With r2SCAN meta-GGA, we obtain for Y3Co2Sn4 [C2/m] a volume scaling exponent of the magnetic moment of 1.13 and a bulk modulus of 75.9 GPa.